Calculated properties

GGA-PBEsol run on Al6CuRu2 in #15, -1% [010] uniaxial strain finished: density of states within about 0.4 eV of the Fermi level = 0.471 states/eV per atom, energy relative to the unstrained cell = 0.456 meV/atom, uniaxial stress, positive in tension = -0.837 GPa
GGA-PBEsol run on In3Pu in #221 (remark: not the ground state) finished: elastic Debye temperature = 231.6 K
PET-MAD-S 1.6 (machine-learned potential) run on gamma-zirconium monohydride, biaxially strained by -0.8% in the (001) plane finished: lowest optical phonon at the zone centre (negative if imaginary) = 165.2 cm⁻¹
HSE06@PBE run on tantalum pentoxide in #139 finished: calculated band gap = 3.46 eV; vs experiment: Ta2O5 (phase not stated): band gap 4.2 eV (300 K)
r²SCAN run on AlMoNb2 in #221 finished: formation energy = -0.17 eV per atom
SevenNet-0 (machine-learned potential) run on B2Ca2O7Si in #113 finished: formation energy = -2.88 eV per atom
EAM (force field) run on PtAg3 in Pm-3m finished: shear modulus (Hill average) = 44.20 GPa, Young's modulus (Hill average) = 120.1 GPa, energy relative to the I4/mmm structure = -5.95 meV/atom, Poisson's ratio (Hill average) = 0.358, longitudinal speed of sound in a polycrystal = 3.849 km/s, transverse speed of sound in a polycrystal = 1.808 km/s
SevenNet-0 (machine-learned potential) run on FePtPd3Ir3 in Pmm2 finished: lowest optical phonon at the zone centre (negative if imaginary) = 45.16 cm⁻¹
HSE run on CSiZr2 in #194 finished: bulk modulus = 162 GPa
r²SCAN+rVV10 run on ordered NiBr0.5Cl1.5 in #1, 36% unlike-species pairs, P1 ordering finished: volume = 21.0 Å³ per atom
r²SCAN run on Fe6IrSi in #166, in the Fe6IrGa lattice finished: density of states within about 0.2 eV of the Fermi level = 0.611 states/eV per atom, spin polarisation near the Fermi level = -37.17 %, shear modulus (Hill average) = 56.73 GPa, Young's modulus (Hill average) = 151.8 GPa, elastic constant C11 = 278.0 GPa, elastic constant C12 = 118.1 GPa
HISS run on Ti2Nb3Ru5 in P4/mmm, +4.5% shear strain between [001] and [110] finished: calculated band gap = 0.00 eV
PET-OMat-S (machine-learned potential) run on IrMoRhW in #47 (remark: without LO-TO splitting) finished: highest zone-center phonon = 199 cm⁻¹
DFT-LDA run on oxygen in #136 finished: volume = 14.5 Å³ per atom
AM05 run on Bi3Co2MnS6 in #12 finished: magnetic moment = 0.18 μB per atom
GGA-PBEsol run on Se4SiZn2 in #227 finished: bulk modulus = 75 GPa
rev-vdW-DF2 run on sulfur in #2, under 1 GPa (remark: doubtful) finished: electron effective mass = 1.01 electron masses
r²SCAN run on Au2CdSiTe4 in #121 (remark: without LO-TO splitting) finished: highest zone-center phonon = 330 cm⁻¹
PET-OMAD-S (machine-learned potential) run on In3N2Sb in #157 finished: shear modulus (Hill average) = 30.72 GPa, Young's modulus (Hill average) = 81.75 GPa, elastic constant C11 = 123.3 GPa, elastic constant C12 = 56.39 GPa, elastic constant C13 = 53.61 GPa, elastic constant C33 = 153.8 GPa
GGA-PBEsol run on Co2Fe5Ni5 in #12 finished: magnetic moment = 1.61 μB per atom
HSEsol run on SSe5Sn2Ti in #8 finished: calculated smallest direct gap = 1.092 eV
r²SCAN run on AuNiPd4Sn2 in #47 finished: volume = 15.9 Å³ per atom
HSE06+D3 run on C4H4O2 in #2, under 1 GPa (remark: without LO-TO splitting) finished: highest zone-center phonon = 3150 cm⁻¹
HSE run on F3HgK in #221 finished: formation energy = -2.02 eV per atom
GGA-PBEsol run on In4Li3Mg in #115 finished: volume = 20.8 Å³ per atom
PET-OMAD-S (machine-learned potential) run on ordered Sc0.25In0.75N in #221 finished: bulk modulus = 183 GPa
GGA-PBEsol run on AuCaMg3 in #107 finished: volume = 24.4 Å³ per atom
GGA-PBEsol run on Co4Mn3Fe in Im-3m finished: volume = 11.1 Å³ per atom
PBEsol+D3(BJ) run on Mg7S2Se2Te3 in R3m (remark: doubtful: it includes the strain energy of another functional's geometry) finished: formation energy = -1.05 eV per atom
r²SCAN run on cubic inverse perovskite Ca3GeO, ε_biax = +3% in the (001) plane, all other strains zero finished: onset of strong absorption (10 per μm) = 1.099 eV, reflectance at 589 nm = 36.07 %, refractive index at 589 nm = 3.350, extinction coefficient at 589 nm = 1.428, refractive index at 193 nm = 1.144, extinction coefficient at 193 nm = 1.576
SevenNet-0 (machine-learned potential) run on TiRhCoCd in F-43m finished: volume = 14.9 Å³ per atom
mBJ run on C2H6Zn in #14 finished: calculated smallest direct gap = 6.120 eV